Q: What does r²SCAN give for AgCr2Se4 [Fd-3m] (T/K = 600)?
A: The frequency at 50% cumulative lattice thermal conductivity for 100 nm grains is 44 cm-1 and the frequency at 90% cumulative lattice thermal conductivity for 100 nm grains is 121 cm-1.

Task: estimate the r²SCAN result for Mg2NbN3 [C2/c] (T/K = 600).
Answer: frequency at 50% cumulative lattice thermal conductivity for 100 nm grains 111 cm-1 and frequency at 90% cumulative lattice thermal conductivity for 100 nm grains 320 cm-1

Q: What does r2SCAN+U give for Y3CrO6 [R-3] (T/K = 300)?
A: The frequency at 50% cumulative lattice thermal conductivity for 100 nm grains is 91 cm-1 and the frequency at 90% cumulative lattice thermal conductivity for 100 nm grains is 208 cm-1.

Q: What does r²SCAN give for Al2Si2O7 [C2/c] (T/K = 600)?
A: The frequency at 50% cumulative lattice thermal conductivity for 100 nm grains is 117 cm-1 and the frequency at 90% cumulative lattice thermal conductivity for 100 nm grains is 437 cm-1.

Q: What does r²SCAN give for RuSi2 [Cmce] (T/K = 600)?
A: The frequency at 50% cumulative lattice thermal conductivity for 100 nm grains is 122 cm-1 and the frequency at 90% cumulative lattice thermal conductivity for 100 nm grains is 290 cm-1.

Task: estimate the r²SCAN result for Zn2GaCr3Se8 [R-3m] (T/K = 300).
Answer: frequency at 50% cumulative lattice thermal conductivity for 100 nm grains 58 cm-1 and frequency at 90% cumulative lattice thermal conductivity for 100 nm grains 147 cm-1

Task: estimate the r²SCAN result for zircon-type TbAsO4 (T/K = 300).
Answer: frequency at 50% cumulative lattice thermal conductivity for 100 nm grains 82 cm-1 and frequency at 90% cumulative lattice thermal conductivity for 100 nm grains 203 cm-1

Q: What does r²SCAN give for RbK2Zn2F7 [I4/mmm] (at 300 K)?
A: The frequency at 50% cumulative lattice thermal conductivity for 100 nm grains is 69 cm-1 and the frequency at 90% cumulative lattice thermal conductivity for 100 nm grains is 243 cm-1.